First-principles data

Crystal, Space group, System, Method, Valence band maximum below the vacuum level [eV]
WSiC2, P3m1, "(11-20) surface, 4.6 Å film", GGA-PBEsol, 4.89